With PBEsol, we obtain for In₂EuGe₂ in P4mm, #99 a formation energy of -0.18 eV/atom.

Calculations on SnInCuAg₅ in Pmm2, #25 (m/n superlattice, m = 1, n = 1) with PBE yield a density of states within about 0.4 eV of the Fermi level of 0.291 states/eV per atom.

Calculations on InBAl₂Sb₂AsP in Pm, #6 (m/n superlattice, m = 2, n = 2) with PBEsol yield a formation energy of 0.03 eV/atom.

With r²SCAN+rVV10, we obtain for a freestanding sheet of ZrSSe (180°-twisted bilayer, S-on-Se stacking) a binding energy of the two layers of 0.169 J/m².

With r2SCAN, we obtain for a sheet of GaSe (two layers, turned 180°, Se over a hollow) a calculated smallest direct gap of 1.982 eV.

Calculations on Ni₃Co₃MoW in P-6m2, #187 (m/n superlattice, m = 1, n = 1) with RPBE yield a formation energy of -0.03 eV/atom.

With LDA, we obtain for SnGeSe₄ in P-3m1, #164 (m/n superlattice, m = 2, n = 2) a density of states within about 0.4 eV of the Fermi level of 0.269 states/eV per atom.

With HSE06, we obtain for a freestanding sheet of Zn₂PBr (remark: doubtful) an electron affinity of 3.48 eV.

With vdW-DF-cx, we obtain for cubic lanthanum titanium trioxide in Pm-3m, #221 (remark: doubtful: it includes the strain energy of another functional's geometry) a formation energy of -3.43 eV/atom.

Calculations on Sb2TaNbC4 in P3m1 (1 + 1 superlattice) with PBE (remark: doubtful: it includes the strain energy of another functional's geometry) yield a formation energy of 0.63 eV/atom.

With rev-vdW-DF2, we obtain for a sheet of GeBi2Te4 (two layers, parallel, Te over Te) a binding energy of the two layers of 0.187 J/m².

Calculations on CuAgAl2Se4 in Pc (2 + 2 superlattice) with LDA yield a hole mass (harmonic mean over directions) of 0.324 m_e.